DFT results

An O atom (neighbours In at 2.08 Å (which has 5 O), In at 2.12 Å (4 O), In at 2.38 Å (4 O); H at 2.25 Å; 2.16 Å from the defect) at an O vacancy holding one H (charge -1; as H on metal; the missing O was bonded to 3 In and 1 Ga; nearest metals In at 1.6 Å, In at 1.8 Å, In at 2.2 Å, Zn at 3.5 Å and Ga at 3.6 Å) in a-InGaZnO4 was studied in LAK on r2SCAN geometries (remark: such values missed their lab check; a learned potential made the glass; metals trap two of the electrons, and in HSE06 such forms are almost never as stable as charge +1), where its nuclear quadrupole coupling constant C_Q of ¹⁷O equals 4.70 MHz and its EFG tensor asymmetry equals 0.34.